## amorphous InGaZnO4, O atom (bonded to 1 In, 1 Ga and 2 Zn; 3.18 Å from the defect) at an O vacancy (charge 0; the missing O was bonded to 1 In and 2 Zn; nearest metals Zn at 1.9 Å, In at 1.9 Å, Zn at 2.3 Å, Ga at 2.8 Å and Ga at 3.0 Å)
r²SCAN results
remark: not checked against measurements; a learned potential made the glass; with the core hole its sign may differ
initial-state oxygen 1s core-electron binding energy minus its mean value in the film without defects: 0.71 eV
O 1s binding energy shift in the initial-state approximation, relative to the same atom without the defect: 0.17 eV